DFT results

amorphous InGaZnO4 of low density (5.53 g/cm³), O atom (bonded to 1 In and 2 Ga; 2.88 Å from the defect) at interstitial H (charge +1; as a hydroxyl; nearest metals Ga at 2.3 Å, Ga at 2.3 Å, Zn at 2.5 Å, In at 2.9 Å and In at 3.0 Å)
functional: DFT (r2SCAN)
remark: not checked against measurements; a learned potential made the glass; includes a lasting rearrangement of the glass; without the cell's charged background, about 0.2 eV higher per unit of positive charge; with the core hole its sign may differ
initial-state O 1s binding-energy shift (relative to its element's mean in the defect-free film): 0.12 eV
initial-state O 1s binding-energy shift (relative to the same atom without the defect): 0.34 eV